First-principles data

[DFT-PBE] MgHg₃Ge₂Se₈ [C2, No. 5]: volume = 27.9 Å3/atom
[DFT-r2SCAN] VNb₂TaO₈ [Cmm2, No. 35], -1% (001) biaxial strain: DOS within ~0.4 eV of EF = 0.307 states/eV per atom, spin polarisation near the Fermi level = 73.87 %, maximum site-projected spin moment = 2.299 μB, energy relative to the unstrained structure = 2.664 meV atom⁻¹, mean in-plane normal stress in the tension-positive convention = -3.492 GPa
[WC] ZrTaCN [P4/mmm, No. 123], +0.8% [001] uniaxial strain: calculated energy gap = 0.00 eV
[HSE06@PBE] cubic caesium lead bromide: calculated direct band gap = 2.386 eV